DFT results

1. CuInP2S6-type monolayer of AgBiP2Se6 in its polar form, the polar form is taken with its dipole pointing up, in an applied vertical field D/ε0, positive upward, atoms held fixed, steps are vacuum above minus below, without the applied field's own drop: LDA (remark: not checked against measurements) potential step ΔV under a vertical field of -2 V/nm -918.6 mV, potential step ΔV under a vertical field of -1 V/nm -359.2 mV, potential step ΔV under a vertical field of -0.4 V/nm -23.5 mV, potential step ΔV under a vertical field of 0 V/nm 200.2 mV, potential step ΔV under a vertical field of 0.4 V/nm 423.9 mV, potential step ΔV under a vertical field of 1 V/nm 759.5 mV